crystal; space group; case; functional; calculated band gap [eV]; experiment
TiWO5; #38; +2.4% biaxial strain in (001), no Poisson relaxation; PBE; 0.00; -
Tl6SiGeF14; #65; -; r²SCAN; 3.92; -
body-centered tetragonal Sn; #139; -1.2% isotropic strain within the (110) plane; LAK; 0.00; unstrained Sn (α, Fd-3m): band gap 0.0 eV (0 K)
NbWMo2S8; #187; -; optB88-vdW; 0.00; -